- freestanding (111)-oriented monoclinic ZrO₂ (P21/c) thin film with a thickness of 5 cation layers, adsorbate density 3 H₂O/49 Å² on each face: r²SCAN+rVV10 (remark: not checked against measurements) ⟨d_M–O⟩ for surface μ_3-O 2.13 Å, Bader partial charge averaged over surface oxygen atoms bridging 3 cations -1.32 e, ⟨d_M–O⟩ for surface μ_4-O 2.19 Å, Bader partial charge averaged over surface oxygen atoms bridging 4 cations -1.36 e, average bond length of surface OH bonded to 1 metal atom 2.11 Å, average q_Bader of surface OH bound to 1 cation -0.68 e